Computed values

When Na15Li2Te2 (I4/mmm, tetragonal) (spin polarization neglected) is calculated with PBE, the density is 1.57 g/cm³, the cohesive energy is 1.57 eV/atom and the states at Fermi level is 0.36 per eV per atom.

When Rb2MgSe2 (Ibam, orthorhombic) is calculated with r2SCAN+rVV10, the density is 3.54 g/cm³, the energy above competing phases is -34 meV/atom and the cohesive energy is 3.24 eV/atom.

We ran PBE on Cu2BeAl2S5 (C222, orthorhombic) and found that its density is 3.26 g/cm³, its energy above competing phases is 27 meV/atom and its cohesive energy is 4.13 eV/atom.

When Ba3FeO5 (I422) is calculated with r2SCAN, the density is 5.82 g/cm³, the energy above competing phases is -13 meV/atom and the cohesive energy is 5.30 eV/atom.

We ran r2SCAN on SrRh6Sb4 (P-6m2, hexagonal) and found that its density is 9.76 g/cm³, its energy above competing phases is -13 meV/atom, its cohesive energy is 4.66 eV/atom and its states at Fermi level is 0.53 per eV per atom.

When BaRhGe3 (I4mm, tetragonal) is calculated with r2SCAN, the density is 7.17 g/cm³, the energy above competing phases is 11 meV/atom, the cohesive energy is 4.41 eV/atom and the states at Fermi level is 0.35 per eV per atom.

When MnVBr6 (C2) is calculated with r2SCAN+U+rVV10, the density is 4.36 g/cm³.

When MnNbI6 (P-31m) is calculated with r2SCAN+U+rVV10, the density is 5.13 g/cm³.

We ran r2SCAN+rVV10 on MgMn2Cl6 (C2/m) and found that its density is 2.86 g/cm³, its energy above competing phases is 0 meV/atom and its cohesive energy is 3.70 eV/atom.

We ran PBE on H3B7O9 (R3, rhombohedral) and found that its density is 0.74 g/cm³, its energy above competing phases is 26 meV/atom and its cohesive energy is 5.99 eV/atom.

When Ba2LaOsO6 (R-3) is calculated with r2SCAN, the density is 7.35 g/cm³, the energy above competing phases is -42 meV/atom and the cohesive energy is 5.99 eV/atom.

We ran PBE on BiTaSe3 (Pma2) and found that its density is 8.26 g/cm³, its energy above competing phases is 58 meV/atom, its cohesive energy is 4.27 eV/atom and its states at Fermi level is 0.54 per eV per atom.

We ran PBE on trigonal K2SiH6 and found that its density is 1.61 g/cm³, its energy above competing phases is -37 meV/atom and its cohesive energy is 2.37 eV/atom.

When KLaS2 (P3m1, trigonal) is calculated with PBE, the density is 3.39 g/cm³, the energy above competing phases is 18 meV/atom and the cohesive energy is 4.72 eV/atom.

We ran r2SCAN+rVV10 on LiYS2 (R-3m, rhombohedral) and found that its density is 3.30 g/cm³, its energy above competing phases is -51 meV/atom and its cohesive energy is 5.17 eV/atom.

When Ce2Ni12P7 (P-6, hexagonal) is calculated with r2SCAN, the density is 7.62 g/cm³, the energy above competing phases is 25 meV/atom, the cohesive energy is 4.94 eV/atom and the states at Fermi level is 0.74 per eV per atom.

We ran r2SCAN on NaNbO3 (R3c) and found that its density is 4.55 g/cm³, its energy above competing phases is -51 meV/atom and its cohesive energy is 5.95 eV/atom. When NaNbO3 (lueshite, Pbcm) is measured, the density is 4.44 g/cm³.

When SrPt3Al4 (P4/mmm, tetragonal) (spin polarization neglected) is calculated with r2SCAN, the density is 8.61 g/cm³, the cohesive energy is 5.17 eV/atom and the states at Fermi level is 0.41 per eV per atom.

We ran r2SCAN on La2CrReN6 (Fm-3m, cubic) and found that its density is 8.49 g/cm³, its energy above competing phases is 188 meV/atom, its cohesive energy is 5.61 eV/atom and its states at Fermi level is 0.43 per eV per atom.

We ran r2SCAN on YbNi2P2 (I4/mmm, tetragonal) and found that its density is 8.54 g/cm³, its energy above competing phases is -47 meV/atom, its cohesive energy is 4.66 eV/atom and its states at Fermi level is 0.54 per eV per atom.

We ran r2SCAN on Mn5Co3As4 (Pm, monoclinic) and found that its density is 7.44 g/cm³, its cohesive energy is 3.79 eV/atom and its states at Fermi level is 0.24 per eV per atom.

When Ra2YBiO6 (Fm-3m, cubic) is calculated with r2SCAN, the density is 8.58 g/cm³, the energy above competing phases is -120 meV/atom and the cohesive energy is 5.25 eV/atom.

When Mg2In2Se5 (P-3m1, trigonal) is calculated with r2SCAN+rVV10, the density is 4.86 g/cm³, the energy above competing phases is 8 meV/atom and the cohesive energy is 3.51 eV/atom.

When Li2SiAs2 (C2/c, monoclinic) is calculated with r2SCAN, the density is 3.18 g/cm³ and the cohesive energy is 3.21 eV/atom.